Calculated properties

Q: What does PBEsol on r2SCAN+rVV10 geometries give for a free-standing (111) film of 5 cation layers cut from polar orthorhombic (Pca21) Hf0.5Zr0.5O2 (polar axis c, Hf and Zr in alternate planes, with 2 H2O taken up on each face and 1 × (H⁺ taken off on the positive face and H⁺ added on the negative face) per 45 Å² cell) (remark: not checked against measurements; sensitive to the arrangement of H)?
A: The E_vac at the face with positive polarisation charge referenced to E_vac at the face with negative polarisation charge is -0.03 eV.

Task: estimate the RPBE on rev-vdW-DF2 geometries result for isolated Ir atom on a suspended pristine 1H-TaS2 monolayer (remark: the same calculation in r2SCAN+rVV10 missed its lab check).
Answer: adsorption energy at the most stable site, relative to the isolated atom (positive = bound) 5.32 eV and energy of the transition state for crossing the sheet, with the free atom as zero -2.07 eV

Task: estimate the rev-vdW-DF2 result for CH3NH2(a) → CH2NH2(a) + H(a) on the Mo(321) facet (remark: not checked against measurements).
Answer: reaction energy with each species adsorbed separately -0.70 eV

Q: What does rev-vdW-DF2//r2SCAN+rVV10 give for the reaction Mo(MeCp)(CO)2(NO) → O* + C8H7MoNO2* (Mo(MeCp)(CO)2(NO) = dicarbonyl(methylcyclopentadienyl)(nitrosyl)molybdenum) at a full inhibitor layer of acetic acid (bound by AcOH → C2H3O2* + ½ H2; 7.4 per nm²), less one molecule per cell, on clean (110) facet of W (surface cell area 1.48 nm²) (remark: not checked against measurements; a product has no bond to the surface, and might desorb; its electronic state is in doubt)?
A: The ΔE_rxn (separated reactants → adsorbed products) is -1.15 eV.